At the r²SCAN level, Ni6CoV2 (space group Fmmm) shows a largest spin moment within a sphere of 1.34 μB.
According to r²SCAN, TlRu2P4O14 (space group P-1) has a magnetic moment of 0.00 μB per atom.
At the r²SCAN level, Ta4Zr2C3As3 (space group C2/c) shows a nearest neighbours (Ta–C) of 2.23 Å, a nearest neighbours (Zr–C) of 2.32 Å and a nearest neighbours (Ta–As) of 2.68 Å.
According to r²SCAN+U+rVV10, MoNaCl6 (space group P42/m) has an electron density of states mass of 3.2 m_e, an effective density of conduction states at 300 K of 1.4e+20 per cm³, a distance to the next conduction band of its spin of 0.00 eV, a hole mass of 8.1 m_e, a hole density of states mass of 10 m_e and an effective density of valence states at 300 K of 8.4e+20 per cm³.